{"compound": "C31H27NO", "space_group": "P1", "method": "rVV10", "calculated band gap [eV]": 1.94}
{"compound": "Ca4MgSTe4", "space_group": "Immm", "method": "MS1", "calculated band gap [eV]": 2.16}